First-principles data

r2SCAN meta-GGA run on orthorhombic YNiAlB in Cmcm, orthorhombic finished: magnetization M = 0.00 μB per atom
r2SCAN+rVV10 run on monoclinic tungsten diarsenide (WAs2) in C2/m, monoclinic finished: magnetization M = 0.00 μB per atom
r2SCAN+rVV10 run on rhombohedral CuCo2ScO6 in R3, rhombohedral finished: ferromagnetic stabilization energy at fixed geometry = 57.0 meV per magnetic atom, change in ferromagnetic stabilization energy per 1% increase in volume = 0.69 meV per magnetic atom, excess volume ΔV/V of the FM configuration over the antiparallel configuration = 0.05 %, ratio of magnetic moment magnitudes, parallel to antiparallel spin order = 1.35
r2SCAN meta-GGA run on hexagonal LuRu3BeB in P-6m2, hexagonal finished: mean atomic volume = 13.3 A^3/atom
HSE06 hybrid DFT run on CsPdF3 in I4/mcm finished: calculated smallest direct gap = 1.37 eV
PBEsol+DMFT at 600 K, paramagnetic run on monoclinic Rb2MnO3 in C2/c, monoclinic, double counting: following, kelvin: 600 finished: DMFT-calculated electronic gap of the paramagnet = 2.1 eV, largest persistent on-site moment along one axis in the paramagnetic DMFT solution = 3.0 Bohr magnetons, largest single-axis instantaneous local moment from dynamical mean-field theory = 3.17 Bohr magnetons
G0W0@r2SCAN run on hexagonal K5NaP2 in P-6m2, hexagonal, gap: G0W0, wavelength: 589, thickness: 500 finished: one-shot GW gap Eg to which the spectrum is adjusted = 1.01 eV
r2SCAN meta-GGA run on tetragonal PdTl2 in I4/mcm, tetragonal finished: bulk modulus B = 66 GPa
r2SCAN+rVV10 run on orthorhombic WRe2Ni2 in Cmcm, orthorhombic finished: mean atomic volume = 13.1 A^3/atom
r2SCAN meta-GGA run on monoclinic Ra6Pr2Co4O15 in Cc, monoclinic (remark: 4f moments left out; the magnetic order is undecided) finished: maximum magnetic moment on an individual atom = 2.73 Bohr magnetons, μ_0M_s = 0.21 T, energy change from FM to the most stable non-FM ordering = -69 meV per magnetic atom
r2SCAN+U run on rhombohedral NaCuNiF6 in R3, rhombohedral finished: maximum magnetic moment on an individual atom = 1.61 Bohr magnetons, μ_0M_s = 0.00 T, energy change from FM to the most stable non-FM ordering = -201.3 meV per magnetic atom
r2SCAN+rVV10 run on K3BeH5 in Pnma finished: D_calc = 1.49 g/cm³, E_compound − E_competing phases = 11 meV atom⁻¹, energy of cohesion = 2.40 eV atom⁻¹
r2SCAN meta-GGA run on orthorhombic RbKC2 in Pnma, orthorhombic finished: D_calc = 2.43 g/cm³, E_compound − E_competing phases = 185 meV atom⁻¹, energy of cohesion = 4.05 eV atom⁻¹
r2SCAN meta-GGA run on cubic NaPt2In in Fm-3m, cubic finished: mean atomic volume = 17.0 A^3/atom
r2SCAN+U run on CuNiO(SO4) in C2/m finished: mean atomic volume = 12.0 A^3/atom
r2SCAN+U run on trigonal Ag2BaMnV2O8 in P-3, trigonal finished: ΔHf = -2.14 eV atom⁻¹